Calculated properties

At the r²SCAN level, a Si dangling bond (backed by two C and one N) with an added S near the nitrided SiO$_{2}$/4H-SiC(11-20) interface (0.7 Å from interface 2, 4H-SiC side) (remark: one site in one model; one charge is only metastable; a lower structure may be missing; the same calculation in HSE06 missed its lab check) shows a thermodynamic transition level ε(+1/0) relative to the 4H-SiC valence band maximum of -0.25 eV.